VPt7 in I4/mmm
functional: PET-OMat-S (machine-learned potential)
arithmetic mean of the Voigt and Reuss shear moduli: 71.03 GPa
modulus of elasticity (Hill average): 193.8 GPa
elastic constant C$_{11}$: 299.5 GPa
elastic constant C$_{12}$: 208.4 GPa
elastic constant C$_{13}$: 207.4 GPa
elastic constant C$_{33}$: 299.1 GPa

CoPd2 in Immm
functional: PET-OMat-S (machine-learned potential)
arithmetic mean of the Voigt and Reuss shear moduli: 66.37 GPa
modulus of elasticity (Hill average): 174.7 GPa
Poisson's ratio (Voigt–Reuss–Hill average): 0.316
speed of sound (longitudinal, polycrystalline): 4.799 km/s
aggregate shear-wave velocity V$_{S}$: 2.488 km/s
Debye temperature from elastic constants: 343.8 K

Ag$_{8}$Al in I4/mmm
functional: EAM (force field)
arithmetic mean of the Voigt and Reuss shear moduli: 29.81 GPa
modulus of elasticity (Hill average): 81.35 GPa
elastic constant C$_{11}$: 151.5 GPa
elastic constant C$_{12}$: 60.06 GPa
elastic constant C$_{13}$: 88.71 GPa
elastic constant C$_{33}$: 121.4 GPa

Cs$_{2}$MgBr$_{4}$ in I4/mmm
functional: DFT-HSE06
arithmetic mean of the Voigt and Reuss shear moduli: 7.22 GPa
modulus of elasticity (Hill average): 18.71 GPa
elastic constant C$_{11}$: 28.83 GPa
elastic constant C$_{12}$: 8.07 GPa
elastic constant C$_{13}$: 8.81 GPa
elastic constant C$_{33}$: 27.97 GPa

V$_{3}$Cr$_{2}$W$_{3}$ in Fmmm
functional: MACE-MPA-0 (machine-learned potential)
arithmetic mean of the Voigt and Reuss shear moduli: 98.26 GPa
modulus of elasticity (Hill average): 265.1 GPa
Γ-point frequency of the computational cell's topmost phonon branch: 300.9 cm^-1
enthalpy of mixing ΔH$_{mix}$ from the Im$\bar{3}$m end members V$_{3}$W$_{5}$ and V$_{3}$Cr$_{5}$: 53.10 meV per atom
Poisson's ratio (Voigt–Reuss–Hill average): 0.349
speed of sound (longitudinal, polycrystalline): 5.990 km/s

RbCaVCl$_{6}$ in P312
functional: PET-OMat-S (machine-learned potential)
arithmetic mean of the Voigt and Reuss shear moduli: 5.79 GPa
modulus of elasticity (Hill average): 15.33 GPa
elastic constant C$_{11}$: 29.48 GPa
elastic constant C$_{12}$: 16.44 GPa
elastic constant C$_{13}$: 8.99 GPa
elastic constant C$_{33}$: 14.53 GPa

PtPd$_{2}$Al in I4/mcm
functional: EAM (force field)
remark: doubtful
arithmetic mean of the Voigt and Reuss shear moduli: 54.36 GPa
modulus of elasticity (Hill average): 149.6 GPa
elastic constant C$_{11}$: 245.6 GPa
elastic constant C$_{12}$: 175.9 GPa
elastic constant C$_{13}$: 179.1 GPa
elastic constant C$_{33}$: 254.7 GPa

Li$_{4}$Ba$_{2}$Cd$_{4}$Si$_{3}$Ge in Cm
functional: PET-OMat-S (machine-learned potential)
arithmetic mean of the Voigt and Reuss shear moduli: 25.69 GPa
modulus of elasticity (Hill average): 63.34 GPa
Γ-point frequency of the computational cell's topmost phonon branch: 326.9 cm^-1
enthalpy of mixing ΔH$_{mix}$ from the R$\bar{3}$m end members Li$_{2}$BaCd$_{2}$Ge$_{2}$ and Li$_{2}$BaCd$_{2}$Si$_{2}$: 0.900 meV per atom
Poisson's ratio (Voigt–Reuss–Hill average): 0.233
speed of sound (longitudinal, polycrystalline): 3.946 km/s

TlHfS$_{2}$Cl in P2$_{1}$/m
functional: DFT-PBEsol
arithmetic mean of the Voigt and Reuss shear moduli: 12.26 GPa
modulus of elasticity (Hill average): 32.25 GPa
Poisson's ratio (Voigt–Reuss–Hill average): 0.315
speed of sound (longitudinal, polycrystalline): 2.689 km/s
aggregate shear-wave velocity V$_{S}$: 1.397 km/s

Cs$_{2}$ZnCl$_{2}$F$_{3}$ in Cmmm
functional: SevenNet-l3i5 (machine-learned potential)
arithmetic mean of the Voigt and Reuss shear moduli: 9.40 GPa
modulus of elasticity (Hill average): 24.56 GPa
Γ-point frequency of the computational cell's topmost phonon branch: 451.0 cm^-1
Poisson's ratio (Voigt–Reuss–Hill average): 0.307
speed of sound (longitudinal, polycrystalline): 2.948 km/s
aggregate shear-wave velocity V$_{S}$: 1.556 km/s

Zn$_{2}$Cd$_{2}$SSe$_{2}$Te in Amm2
functional: PET-OMAD-S (machine-learned potential)
arithmetic mean of the Voigt and Reuss shear moduli: 19.77 GPa
modulus of elasticity (Hill average): 52.86 GPa
Γ-point frequency of the computational cell's topmost phonon branch: 253.2 cm^-1
enthalpy of mixing ΔH$_{mix}$ from the Amm2 end members Cd$_{4}$SSe$_{2}$Te and Zn$_{4}$SSe$_{2}$Te: 13.17 meV per atom
Poisson's ratio (Voigt–Reuss–Hill average): 0.337
speed of sound (longitudinal, polycrystalline): 3.845 km/s

Zr6FeGaSn in P-6
functional: PET-OMat-S (machine-learned potential)
arithmetic mean of the Voigt and Reuss shear moduli: 48.19 GPa
modulus of elasticity (Hill average): 124.9 GPa
Γ-point frequency of the computational cell's topmost phonon branch: 210.3 cm^-1
enthalpy of mixing ΔH$_{mix}$ from the P$\bar{6}$2m end members Zr$_{6}$FeGa$_{2}$ and Zr$_{6}$FeSn$_{2}$: -0.097 meV per atom
Poisson's ratio (Voigt–Reuss–Hill average): 0.295
speed of sound (longitudinal, polycrystalline): 4.850 km/s

Co$_{4}$Hf$_{2}$SiGe$_{3}$ in Amm2
functional: SevenNet-l3i5 (machine-learned potential)
arithmetic mean of the Voigt and Reuss shear moduli: 39.67 GPa
modulus of elasticity (Hill average): 110.2 GPa
Γ-point frequency of the computational cell's topmost phonon branch: 394.1 cm^-1
enthalpy of mixing ΔH$_{mix}$ from the I4/mmm end members Co$_{2}$HfSi$_{2}$ and Co$_{2}$HfGe$_{2}$: -10.75 meV per atom
Poisson's ratio (Voigt–Reuss–Hill average): 0.389
speed of sound (longitudinal, polycrystalline): 4.736 km/s

IrRh$_{4}$Cu$_{2}$ in Imm2
functional: PET-OMAD-S (machine-learned potential)
arithmetic mean of the Voigt and Reuss shear moduli: 118.6 GPa
modulus of elasticity (Hill average): 308.8 GPa
Γ-point frequency of the computational cell's topmost phonon branch: 236.2 cm^-1
Poisson's ratio (Voigt–Reuss–Hill average): 0.302
speed of sound (longitudinal, polycrystalline): 5.608 km/s
aggregate shear-wave velocity V$_{S}$: 2.988 km/s

Sc$_{4}$SnGeN in Cmcm
functional: PET-MAD-S 1.6 (machine-learned potential)
arithmetic mean of the Voigt and Reuss shear moduli: 56.70 GPa
modulus of elasticity (Hill average): 140.5 GPa
Γ-point frequency of the computational cell's topmost phonon branch: 561.9 cm^-1
enthalpy of mixing ΔH$_{mix}$ from the I4/mmm end members Sc$_{4}$Sn$_{2}$N and Sc$_{4}$Ge$_{2}$N: 19.15 meV per atom
Poisson's ratio (Voigt–Reuss–Hill average): 0.239
speed of sound (longitudinal, polycrystalline): 5.907 km/s

ZrPtS$_{3}$Te in P3m1
functional: rev-vdW-DF2
arithmetic mean of the Voigt and Reuss shear moduli: 24.54 GPa
modulus of elasticity (Hill average): 60.70 GPa
elastic constant C$_{11}$: 124.8 GPa
elastic constant C$_{12}$: 32.01 GPa
elastic constant C$_{13}$: 16.08 GPa

K$_{3}$Rb$_{5}$Pd$_{4}$S$_{4}$Se$_{4}$ in P1
functional: MACE-MPA-0+D3(BJ) (machine-learned potential)
arithmetic mean of the Voigt and Reuss shear moduli: 14.66 GPa
modulus of elasticity (Hill average): 38.00 GPa
Γ-point frequency of the computational cell's topmost phonon branch: 317.6 cm^-1
enthalpy of mixing ΔH$_{mix}$ from the Cm end members Rb$_{2}$PdSSe and K$_{2}$PdSSe: 4.583 meV per atom
Poisson's ratio (Voigt–Reuss–Hill average): 0.296
speed of sound (longitudinal, polycrystalline): 3.375 km/s

MgZrTiO5 in C2/m
functional: rigid-ion Morse (force field)
arithmetic mean of the Voigt and Reuss shear moduli: 71.54 GPa
modulus of elasticity (Hill average): 186.9 GPa
Poisson's ratio (Voigt–Reuss–Hill average): 0.306
speed of sound (longitudinal, polycrystalline): 8.049 km/s
aggregate shear-wave velocity V$_{S}$: 4.254 km/s
Debye temperature from elastic constants: 605.6 K

Y$_{2}$CrCo$_{2}$Al in C2/m
functional: PET-OMat-S (machine-learned potential)
arithmetic mean of the Voigt and Reuss shear moduli: 32.95 GPa
modulus of elasticity (Hill average): 87.43 GPa
Γ-point frequency of the computational cell's topmost phonon branch: 323.5 cm^-1
Poisson's ratio (Voigt–Reuss–Hill average): 0.327
speed of sound (longitudinal, polycrystalline): 4.570 km/s
aggregate shear-wave velocity V$_{S}$: 2.319 km/s

SiSnBi in Cm
functional: DFT-PBEsol
arithmetic mean of the Voigt and Reuss shear moduli: 24.53 GPa
modulus of elasticity (Hill average): 62.72 GPa
Poisson's ratio (Voigt–Reuss–Hill average): 0.278
speed of sound (longitudinal, polycrystalline): 3.151 km/s
aggregate shear-wave velocity V$_{S}$: 1.746 km/s
Debye temperature from elastic constants: 199.5 K

Li$_{2}$In$_{4}$Bi$_{2}$Se$_{3}$S in C2
functional: DFT-r2SCAN
arithmetic mean of the Voigt and Reuss shear moduli: 15.48 GPa
modulus of elasticity (Hill average): 40.39 GPa
enthalpy of mixing ΔH$_{mix}$ from the I$\bar{4}$m2 end members LiIn$_{2}$BiSe$_{2}$ and LiIn$_{2}$BiS$_{2}$: 0.185 meV per atom
Poisson's ratio (Voigt–Reuss–Hill average): 0.304
speed of sound (longitudinal, polycrystalline): 3.172 km/s
aggregate shear-wave velocity V$_{S}$: 1.683 km/s

CaRhCoP2 in I-4m2
functional: PET-OMat-S (machine-learned potential)
arithmetic mean of the Voigt and Reuss shear moduli: 64.41 GPa
modulus of elasticity (Hill average): 162.2 GPa
elastic constant C$_{11}$: 198.0 GPa
elastic constant C$_{12}$: 56.64 GPa
elastic constant C$_{13}$: 80.23 GPa
elastic constant C$_{33}$: 179.2 GPa

Mg$_{5}$Se$_{2}$S$_{2}$Te in Cm
functional: PET-OMAD-S (machine-learned potential)
arithmetic mean of the Voigt and Reuss shear moduli: 41.37 GPa
modulus of elasticity (Hill average): 102.0 GPa
Γ-point frequency of the computational cell's topmost phonon branch: 303.4 cm^-1
enthalpy of mixing ΔH$_{mix}$ from the I4/m end members Mg$_{5}$Se$_{4}$Te and Mg$_{5}$S$_{4}$Te: 5.186 meV per atom
Poisson's ratio (Voigt–Reuss–Hill average): 0.233
speed of sound (longitudinal, polycrystalline): 5.542 km/s

CdIrAl$_{2}$ in Cmcm
functional: PET-MAD-S 1.6 (machine-learned potential)
arithmetic mean of the Voigt and Reuss shear moduli: 38.01 GPa
modulus of elasticity (Hill average): 101.6 GPa
Γ-point frequency of the computational cell's topmost phonon branch: 355.8 cm^-1
Poisson's ratio (Voigt–Reuss–Hill average): 0.336
speed of sound (longitudinal, polycrystalline): 4.219 km/s
aggregate shear-wave velocity V$_{S}$: 2.096 km/s